Simulation summary

We ran GGA-PBEsol on AgSc2In (Pmmm) and found that its electronic density of states near the Fermi level (within about 0.2 eV) is 0.818 states/eV per atom, its mean carrier speed at the Fermi energy is 2.740 10⁵ m/s, its isotropically averaged Drude plasma energy is 3.673 eV, its Drude ħω_p (ab-plane component) is 3.638 eV, its ω_p ∥ c is 3.742 eV and its directionally averaged resistivity–mean free path product is 14.75 10⁻¹⁶ Ω m².